At the r²SCAN on HSE06 geometries level, Ru in an interstitial position in sapphire (Al₂O₃) (charge +3, spin 1/2, about C1 symmetry) shows a total spin population on the Al atoms of 0.01 electrons, a total spin population on the O atoms of 0.21 electrons and a total spin population on the Ru atoms of 0.78 electrons. At the LDA level, polar orthorhombic (Pca21) HfO2 with Sr on 6.25% of the cation sites and compensating vacancies on 3.12% of the O sites ((111) film at 0% biaxial strain, one quasi-random Hf30Sr2O62 cell, lowest unconstrained path found for polarization reversal in 32 formula units) (remark: not checked against measurements) shows a polarization switching barrier of 24.6 meV per formula unit. At the binary-encounter-Bethe (BEB) theory on G0W0 levels//ωB97X-D3(BJ) level, gaseous SiEt2Cl (name: chlorodiethylsilicon) (remark: not checked against measurements) shows an incident electron energy at maximum ionization cross section of 68 eV. According to r²SCAN with HSE06 band edges, a Ta substitutional on Al in rhombohedral perovskite LaAlO₃ (remark: a further charge may be stable) has a most positive thermodynamically stable charge state of 2 e and a minimum stable charge state of 1 e.